DFT results

r2SCAN+rVV10 with HSE06 band edges predicts that I-42d SiO2(100) on F-43m InP(110) has a ΔE$_v$ (film relative to the substrate) of -3.90 eV and a ΔE$_c$ (film relative to the substrate) of 2.55 eV.
r2SCAN+rVV10 with HSE06 band edges predicts that the orthorhombic MoO$_3$ (100)/monoclinic AlNbO$_4$ (001) heterojunction has a ΔE$_v$ (film relative to the substrate) of -1.64 eV and a ΔE$_c$ (film relative to the substrate) of -3.55 eV.
r2SCAN+rVV10 with HSE06 band edges gives the tetragonal ZnSnAs$_2$ (100)/cubic BaSnO$_3$ (100) heterojunction, lattice match 2 a ΔE$_v$ (film relative to the substrate) of 2.43 eV and a ΔE$_c$ (film relative to the substrate) of 0.484 eV.
r2SCAN+rVV10 with HSE06 band edges gives the tetragonal InGaP$_2$ (112) [zincblende (110)]/cubic AlP (110) heterojunction a ΔE$_v$ (film relative to the substrate) of 0.758 eV and a ΔE$_c$ (film relative to the substrate) of 0.273 eV.
r2SCAN+rVV10 with HSE06 band edges gives the cubic CsF (100)/cubic Si (100) heterojunction, lattice match 3 a ΔE$_v$ (film relative to the substrate) of -3.05 eV and a ΔE$_c$ (film relative to the substrate) of 3.18 eV.
r2SCAN+rVV10 with HSE06 band edges gives P-4m2 HgCdTe2(100) [zincblende (110)] on P4/ncc Sr3SiO5(101) a ΔE$_v$ (film relative to the substrate) of 1.95 eV and a ΔE$_c$ (film relative to the substrate) of -3.23 eV.
r2SCAN+rVV10 with HSE06 band edges predicts that the tetragonal Ba$_2$HfS$_4$ (001)/triclinic Mg$_2$V$_2$O$_7$ (010) heterojunction has a ΔE$_v$ (film relative to the substrate) of 2.88 eV and a ΔE$_c$ (film relative to the substrate) of 0.284 eV.
r2SCAN+rVV10 with HSE06 band edges gives the tetragonal CaMoO$_4$ (001)/trigonal BaSb$_2$O$_6$ (10-12) heterojunction a ΔE$_v$ (film relative to the substrate) of -0.339 eV and a ΔE$_c$ (film relative to the substrate) of -0.384 eV.
r2SCAN+rVV10 with HSE06 band edges gives the orthorhombic LaGaO$_3$ (100)/cubic Si (110) heterojunction, lattice match 2 a ΔE$_v$ (film relative to the substrate) of -4.17 eV and a ΔE$_c$ (film relative to the substrate) of 0.218 eV.
r2SCAN+rVV10 with HSE06 band edges predicts that the tetragonal Dy$_2$O$_2$Te (101)/hexagonal MoSe$_2$ (0001) heterojunction (remark: 4f levels left out) has a ΔE$_v$ (film relative to the substrate) of 0.774 eV and a ΔE$_c$ (film relative to the substrate) of 1.04 eV.
r2SCAN+rVV10 with HSE06 band edges gives the rhombohedral TlBiTe$_2$ (10-14)/orthorhombic MgB$_4$ (101) heterojunction a ΔE$_v$ (film relative to the substrate) of -1.12 eV and a ΔE$_c$ (film relative to the substrate) of -1.60 eV.
r2SCAN+rVV10 with HSE06 band edges gives R-3m RbTbS2(0001) on R-3c Al2O3(0001) (remark: 4f levels left out) a ΔE$_v$ (film relative to the substrate) of 2.61 eV and a ΔE$_c$ (film relative to the substrate) of -2.46 eV.